DFT results

compound	space group	case	functional	remark	result
3C-SiC	F-43m	Ba on C's site, charge +4, no free-carrier scattering	PBEsol (partly with r²SCAN force constants) + T-matrix and Boltzmann transport	the same calculation in r2SCAN missed its lab check on dopants that give free carriers; the defect's scattering is probably a little low; rough, as it's largely extrapolated to long waves; from a small supercell, whose images affect the defect strongly	lattice part of the thermal conductivity at 300 K with 1 × 10²¹ defects per cm³ 32.9 W/mK
diamond (C)	-	point defect Nᵢ, neutral charge state, 1 unpaired electron, defect concentration 1 × 10²⁰ cm⁻³	PBEsol (partly with r²SCAN force constants) + T-matrix and Boltzmann transport	the same calculation in r2SCAN missed its lab check; leaves out scattering by the defect's spin or reorientation; from a small supercell, whose images affect the defect strongly	LTC at 300 K with the defect modelled as massless and altering only the interatomic force constants 969 W/mK
ZnInGaO4	R3m	Ge on Ga's site, ordered model, charge +1, no free-carrier scattering, 1e20 defects/cm³, averaged over directions	HSE06 (partly with r²SCAN force constants) + T-matrix and Boltzmann transport	the same calculation in r2SCAN missed its lab check on dopants that give free carriers; the real, disordered material conducts heat much less well	LTC at 300 K with the defect modelled solely by its mass difference ΔM 25.4 W/mK
wurtzite AlN	P63mc	Ca on Al's site, charge -1, no free-carrier scattering, 1e20 defects/cm³	HSE06 (partly with r²SCAN force constants) + T-matrix and Boltzmann transport	the same calculation in r2SCAN missed its lab check on dopants that give free carriers; the defect's scattering is probably a little low	κL (⊥ c, 300 K) 164 W/mK; lattice contribution to the thermal conductivity in the c direction at 300 K 155 W/mK
α-Al₂O₃	-	point defect Be_Al, defect charge -1, Be in a relaxed off-site position, scattering by free carriers excluded, 1e20 defects per cm³, mean over crystal directions	r²SCAN + T-matrix and Boltzmann transport	this method missed its lab check on dopants that give free carriers; the defect's scattering is probably a little low	lattice thermal conductivity (T = 300 K, boundary mean free path Λb = 20 nm) 11.9 W/mK; lattice thermal conductivity (T = 300 K, boundary mean free path Λb = 100 nm) 19.5 W/mK; lattice thermal conductivity (T = 300 K, boundary mean free path Λb = 1000 nm) 28.9 W/mK
bixbyite In₂O₃	-	point defect H_O, net charge +1 per defect, number density 1 x 10^20/cm^3, scattering by free charge carriers excluded	HSE06 (partly with r²SCAN force constants) + T-matrix and Boltzmann transport	the same calculation in r2SCAN missed its lab check on dopants that give free carriers; rough, as an atom is too loosely held to be harmonic	LTC at 300 K with the defect modelled solely by its mass difference ΔM 12.7 W/mK
BN	F-43m	Cl on N's site, charge +2, no free-carrier scattering, 1e20 defects/cm³	HSE06 (partly with r²SCAN force constants) + T-matrix and Boltzmann transport	the same calculation in r2SCAN missed its lab check on dopants that give free carriers; from a small supercell, whose images affect the defect strongly	LTC at 300 K with the defect modelled solely by its mass difference ΔM 539 W/mK